Computed values

Task: estimate the r2SCAN meta-GGA result for Cs2NaAlBr5F (I4mm) (remark: doubtful: the cell and its end members may not have kept one structure).
Answer: ΔH_mix relative to Cs₂NaAlF₆ (Fm-3m) and Cs₂NaAlBr₆ (Fm-3m) 10.96 meV per atom